Simulation summary

1. monoclinic HfO2 (space group P21/c), Ba on Hf's site next to C on O's site, charge +2, at a 3-fold site of O, C1 symmetry, local vibrational mode: the 3rd highest of 3: r2SCAN (remark: its lab check passed, but had no case like this; the structure may be metastable in r2SCAN; may lie within the host's longitudinal optical band) ν_harm 853 1/cm, ω_harm (¹²C → ¹³C at the defect's C) 849 1/cm
2. α-quartz SiO2 (space group P3221), Hf at the Si position, lowest formation energy configuration for each q: HSE06 (remark: not checked against measurements) V_rel (q = 0) 23.5 Å3, slope of the defect formation energy versus biaxial strain in the (001) plane (tensile positive) for charge state 0 -88 meV/%, strain derivative of the defect formation energy for uniaxial stress along [100] (tensile strain positive), charge state 0, minimum over defect orientations -69 meV/%, strain sensitivity of the defect formation energy under [100] uniaxial tensile stress, signed maximum over orientations (q = 0) 11 meV/%
3. α-Al2O3 (space group R-3c), C on O's site, charge -2, C1 symmetry, local vibrational mode: the highest of 2: PBEsol at r²SCAN's lattice (remark: its lab check passed, but had no case like this) ν_harm 998 1/cm
4. bare Mo(110), band of the up-and-down vibration of H bonded to three Mo (mixed with the in-plane vibration of H bonded to three Mo; 2 modes per cell) at the reacting site after the step H2 → H* + H* (H2 dissociates at a bond to H), 1.1 nm² cell: r²SCAN+rVV10 (remark: such values missed their lab check in r2SCAN+rVV10; the product may have lower forms) minimum harmonic wavenumber among the band's modes 1174 1/cm, maximum harmonic wavenumber among the band's modes 1181 1/cm
5. low-density a-InGaZnO4 (ρ = 5.24 g/cm³), In atom (bonded to 5 O at 2.10 to 2.23 Å), sample 4, generated by quenching, no defect introduced: LAK on r²SCAN geometries (remark: such values missed their lab check, which had only other elements; a learned potential made the glass) ¹¹⁵In NMR quadrupolar coupling parameter C_Q 309 MHz
6. Ru(0001), with a quarter layer of O in hcp hollows (2×2), C atom (bonded to H, O and C, and to Ru of the surface) of intact adsorbed butanal, coverage 0.99 per nm²: RPBE ΔSCF on r²SCAN+rVV10 geometries (remark: its lab check passed, but had no case like this) Fermi-referenced C 1s XPS binding energy calibrated to a single measured peak 284.57 eV
7. C segregant at the O-terminated Rh(111)/SiO2(0001) coincidence interface (SiO2 as α-quartz), most stable site, solute coverage 1 atom per 0.81 nm², 13:4 coincidence cell, 13.9° rotation, SiO2 strained -1.5% and -1.5%: r2SCAN (remark: an idealized interface, with no sites tried inside the SiO2) minimum C-O distance from the solute 1.29 angstrom, QTAIM charge of the C solute 0.46 e, site volume of the C solute from Voronoi tessellation 9.0 Å3
8. bare CoSi2(111), ending in a Si-Co-Si trilayer, surface Co atom (bonded to 7 Si, and to Si of the adsorbate; 0.5 Å below the adsorbate-free surface's top heavy atom) beside reacted SiH2I2 (split into SiH2 (on Co and Si) and 2 × I (on Co and Si)), coverage 0.91 per nm²: RPBE ΔSCF on r²SCAN+rVV10 geometries (remark: its lab check passed, but had no case like this; its calibration, in a metal, may not carry over; other products may be lower) Fermi-referenced Co 2p3/2 XPS binding energy calibrated to a single measured peak 778.60 eV
9. orthorhombic Hf0.5Zr0.5O2(100) on amorphous SiO2, Hf atom (bonded to 6 O at 2.11 to 2.34 Å; 2.0 Å from the defect's centre; 4.0 Å into the orthorhombic Hf0.5Zr0.5O2 from the interface) at an O vacancy (charge 0; 3.0 Å into the orthorhombic Hf0.5Zr0.5O2 from the interface) in a stack: HSE06 (remark: one small model of the interface; the alloy is an ordered stand-in) q_IAO(Hf) in the ground state 1.29 e
10. zinc-blende SiGe (space group F-43m), vacant Si site, an ordered alloy, charge +1, spin 1/2, about C3v symmetry, nucleus: Ge with 3 Si at 2.41 Å, with the most spin: HSE06 (remark: sensitive to the k-mesh) Voronoi atomic spin population ρ 0.429 electrons, s contribution to the site's PAW-sphere spin magnetisation 0.053 electrons, l = 1 component of the spin population in the atom's PAW sphere 0.193 electrons, integrated d spin density inside the atomic PAW sphere -0.001 electrons
11. a-Si3N4 surface at coverages of 4.3 nm⁻² for NH2 and 4.3 nm⁻² for NH, etch step (*N)3Si(NH2) + H2O(g) → (*N)3Si(OH) + NH3(g) (H2O replacing NH2), four-coordinate Si site, Si-N = 1.72/1.75/1.77/1.77 Å in the initial state, 1.72 Å bond dissociates, 1.16 nm² periodic cell: r²SCAN+rVV10 (remark: one patch of a glass that a learned potential made; one site of one small amorphous model; the surface is metastable, as it has a lower form) vacuum-aligned HOMO level of the starting slab -4.52 eV, lowest unoccupied orbital energy of the initial slab on the absolute vacuum scale -0.78 eV
12. Si(100)-(2×1), with one H on each dimer atom, band of the bend of SiH bonded to three Si (mixed with the symmetric Si-C stretch of CH3 bonded to Si; 3 modes per cell) at the reacting site after the step Si-H* + SiMe3Cl → Si-SiMe3* + HCl, 1.2 nm² cell: PBEsol (remark: not checked against measurements; the product may have lower forms) IR band intensity per simulation cell (electric field along the surface normal) 4.8 km/mol
13. reaction CH3C(O)CHC(O)CHO* + O* → CH3C(O)CHC(O)CO* + OH* on the Cu(111) surface: rev-vdW-DF2 (remark: the barrier may be too low, as DFT didn't follow the whole path) stretched C-H bond length in the TS geometry (bond breaking) 1.50 angstrom, length of the forming H-O bond in the transition state 1.12 angstrom, imaginary frequency of the transition state (magnitude, rigid slab) 558 1/cm, net Bader charge on the adsorbate in the activated complex -1.49 e, zero-point energy contribution to the forward activation barrier -0.15 eV